Simulation summary

r2SCAN meta-GGA run on AlGa2AsTe3 (010) surface [Cm, no. 8] finished: surface energy = 0.40 J/m²